Computed values

compound; symmetry; system; method; remark; result; experimental value
Ba3Au2Hg2As4; P-3m1; -; r2SCAN meta-GGA; -; "D_calc 8.204 g/cc; mean NN distance 2.874 Å; a 4.577 Å; cell parameter along the c axis 16.81 Å; average of the 4 shortest interatomic distances from the Hg site 2.778 Å"; -
Al2AgLiSe3Te; #1; -; AM05; -; mean atomic volume 25 Å³ per atom; -
L12 Ni3Mn; -; +2% uniaxial strain along [001]; DFT (PBEsol); -; total magnetic moment per atom 1.1 μB per atom; unstrained Ni3Mn (Cu3Au(L1_2) type, ordered, Pm-3m): saturation moment per atom 1.1 μB (extrapolated to 0 K, highest reported value)
InZn2Sb2; #164; -; PET-OMat-S (machine-learned potential); -; softest optical mode frequency at q = 0 (negative if unstable) 41.38 cm⁻¹; -
NbTa3As4P4; #1; -; DFT (PBEsol); -; "polycrystalline shear wave velocity 3.472 km s⁻¹; Θ_D (elastic) 447.6 K"; -
GaIn4LuN6; #12; -; DFT (PBEsol); without LO-TO splitting; top zone-centre optical mode 600 cm⁻¹; -
SrCaPd2Ga2; P-3m1; on the lattice of SrCaAu2Ga2; WC; -; calculated E_gap 0.0 eV; -
CdMgO2; #59; -; TASK; -; effective mass of electrons 0.32 m_e; -
Al2B2N2SbAs; Cm; -; PET-OMat-S (machine-learned potential); without LO-TO splitting; top zone-centre optical mode 791 cm⁻¹; -
SnNi6Ta; #123; -; DFT (PBEsol); -; "stiffness matrix element C33 295.4 GPa; stiffness matrix element C44 111.5 GPa; Hill-averaged Poisson ratio 0.306; polycrystalline longitudinal sound velocity 5.519 km s⁻¹; polycrystalline shear wave velocity 2.918 km s⁻¹; Θ_D (elastic) 422.2 K"; -
CdRbPBr3Cl3; #1; -; HSE06 hybrid DFT; -; calculated E_g (direct) 3.699 eV; -
SnSi7; #121; at 1 GPa; PET-OMat-S (machine-learned potential); -; "average lattice thermal conductivity at 300 K 36.99 W/(m·K); in-plane (⊥ c) lattice thermal conductivity at 300 K 39.34 W/(m·K); lattice thermal conductivity κ_L along c at 300 K 32.30 W/(m·K); mean phonon thermal conductivity κ_ph at 300 K, excluding phonon-isotope scattering 40.19 W/(m·K)"; -
Ga2CuV; #123; -; r2SCAN meta-GGA; -; "ab-plane ρ × λ 17.99 10⁻¹⁶ Ω m²; ρ_0 × λ (∥ c) 17.17 10⁻¹⁶ Ω m²"; -
Re2W2TeSSe6; #6; -; r2SCAN+rVV10; -; formation energy from the elements -0.4 eV/atom; -
SnCoMnTi; #216; +1.5% biaxial strain in the (001) plane; DFT (PBEsol); -; mean atomic volume 14 Å³ per atom; -
Zn3Cd2O5; #8; -2.4% uniaxial strain along [100]; HSE06 hybrid DFT; -; "a 10.97 Å; lattice constant b 3.352 Å; cell parameter along the c axis 8.267 Å; D_calc 6.222 g/cc; mean NN distance 2.009 Å; shortest Zn–X distance (X in the first shell) 1.957 Å"; -
Ca2BiNbO6; R-3; -; DFT (PBEsol); -; "hole effective mass m_h* harmonically averaged over directions 0.515 m_e; arithmetic mean of the Voigt and Reuss shear moduli 61.77 GPa; VRH Young's modulus 160.2 GPa; stiffness matrix element C11 246.0 GPa; stiffness matrix element C12 115.5 GPa"; -
InScN2; #25; -; DFT (PBEsol); -; "softest optical mode frequency at q = 0 (negative if unstable) 94.81 cm⁻¹; average electronic part of the relative permittivity 9.562; average lattice thermal conductivity at 300 K 10.16 W/(m·K); mean phonon thermal conductivity κ_ph at 300 K, excluding phonon-isotope scattering 10.17 W/(m·K); directionally averaged long-wavelength refractive index 3.092"; -
VZrTi2Ge2; #115; -; r2SCAN meta-GGA; -; formation energy from the elements -0.5 eV/atom; -
Mo2TiCN2; #107; -; r2SCAN+SOC; -; mean atomic volume 10 Å³ per atom; -
In2Ni3Ge; #191; -2.4% biaxial strain in the (11-20) plane; r2SCAN meta-GGA; -; "density of electronic states g(E) within roughly 0.2 eV on either side of the Fermi level 0.523 states/eV per atom; strain energy per atom 11.53 meV atom⁻¹; average in-plane stress (σ_xx + σ_yy)/2 (tensile > 0) -4.636 GPa"; -
NO2; P-1; at 2 GPa; sX-LDA; -; calculated E_g (direct) 3.971 eV; -
Pt2Ti2S6TeSe; #8; -; r2SCAN+D3(BJ); doubtful: the gap is so narrow that the bands may be inverted; effective mass of electrons 0.56 m_e; -
LaCoPoO6; P312; +1.5% biaxial strain in the (0001) plane; DFT (PBEsol); doubtful; "average electronic part of the relative permittivity 9.549; directionally averaged long-wavelength refractive index 3.090"; -